Simulation summary

Formula & Space group & Method & Calculated band gap [eV] \\
\hline
CoSiP2 & C2 & hybrid DFT (HSE06) & 0.00 \\